Simulation summary

[DD-PBE0 on HSE06 geometries] diamond (C), Si-Mg pair (Si_C–Mg_C), Q = -1, S = 1/2, point group ~Cs: total carbon spin population = 0.96 electrons, total magnesium spin population = 0.03 electrons, total silicon spin population = 0.02 electrons
[r²SCAN on HSE06 geometries] 3C-SiC, Zn incorporated on the Si sublattice, 3C polytype, q = -1, S = 1/2, near-C3v symmetry: total carbon spin population = 0.89 electrons, total silicon spin population = 0.04 electrons, total zinc spin population = 0.08 electrons
[DD-PBE0 on HSE06 geometries] monoclinic HfO2 [P21/c], Ca-C pair (Ca_Hf–C_O), defect charge 0, spin quantum number 1, O lattice site coordinated to 3 Hf, ⟨d⟩ = 2.08 Å, point symmetry approx. C1: total carbon spin population = 1.24 electrons, total calcium spin population = 0.04 electrons, total hafnium spin population = 0.21 electrons, total oxygen spin population = 0.51 electrons